{"formula": "tetragonal gallium(III) selenide", "sg": "No. 109", "case": "T/K = 600", "xc": "r²SCAN+rVV10", "lattice thermal conductivity [W/(m K)]": 1.2, "isotopically pure lattice thermal conductivity [W/(m K)]": 1.2, "lattice thermal conductivity in 100 nm grains [W/(m K)]": 0.87, "lattice thermal diffusivity [mm²/s]": 0.83, "isochoric heat capacity [MJ/(m³ K)]": 1.49, "heat capacity weighted anharmonic linewidth percent of frequency": 4.3}
{"formula": "monoclinic neodymium tantalate", "sg": "No. 15", "case": "T/K = 300", "xc": "r²SCAN", "lattice thermal conductivity [W/(m K)]": 4.5, "isotopically pure lattice thermal conductivity [W/(m K)]": 4.5, "lattice thermal conductivity in 100 nm grains [W/(m K)]": 3.3, "lattice thermal diffusivity [mm²/s]": 1.9, "isochoric heat capacity [MJ/(m³ K)]": 2.40, "heat capacity weighted anharmonic linewidth percent of frequency": 2.6}
{"formula": "sinoite (disilicon dinitride oxide)", "case": "conduction electrons", "xc": "HSE06 + SOC", "Seebeck coefficient at 300 K (doping 1e+18 per cm³) [μV/K]": -394, "Seebeck coefficient at 300 K (doping 1e+19 per cm³) [μV/K]": -204, "Seebeck coefficient at 300 K (doping 1e+20 per cm³) [μV/K]": -64}
{"formula": "monoclinic Ca2W3O8", "sg": "No. 8", "xc": "r²SCAN+U + SOC", "undoped conductivity over relaxation time (best conducting, 900 K) [×10¹⁸ per Ω m s]": 0.00081, "undoped conductivity over relaxation time (second, 900 K) [×10¹⁸ per Ω m s]": 9.2e-05, "undoped conductivity over relaxation time (third, 900 K) [×10¹⁸ per Ω m s]": 3.4e-05}